{"formula": "O-vacancy defect close to the Al2O3-on-GaAs(001) interface (GaAs termination: Ga)", "case": "1.3 Å into the amorphous Al2O3 from interface 2, the lower cation-terminated (001) face of GaAs against Al2O3, at a site bonded to 2 Al + 1 Ga", "xc": "TASK", "remark": "one site in one model; not converged with the cell's size; a lower structure may be missing; the same calculation in HSE06 missed its lab check", "thermodynamic charge transition level ε(+2/+1) referenced to the GaAs valence band maximum [eV]": 0.41}